Compound  Space group  Theory  Cell volume per atom [Å^3/atom]
TaNbO$_4$ (tantalum niobium oxide)  P2$_1$/c, monoclinic  PBEsol  12